Calculated properties

1. Cd7Se2Te5 (R3m), Au substituting for Cd (site 4 of 7), 1 in 21: r2SCAN meta-GGA (remark: doubtful: the moment doesn't fit the electron count, so bands are partly filled on this k-mesh) net spin magnetisation per cell 0.556 μ_B, maximum site-projected spin moment 0.100 μ_B
2. Al5Co6Ga (Cmmm): MACE-MPA-0 (machine-learned potential) GH 109.9 GPa, polycrystalline Young's modulus (Hill) 276.1 GPa, ν_VRH 0.256, longitudinal acoustic velocity (polycrystalline average) 7.107 km s⁻¹, S-wave velocity of the polycrystalline material 4.069 km s⁻¹, Debye characteristic temperature from elastic data 593.9 K
3. Ba2PtSi(010) surface (Amm2), film 7.5 angstroms in thickness: r2SCAN meta-GGA surface formation energy 0.76 J/m²
4. ordered YTe0.5Se0.5(11-20) surface (P63/mmc), film 4.1 angstroms in thickness: DFT (PBEsol) work function φ 3.68 eV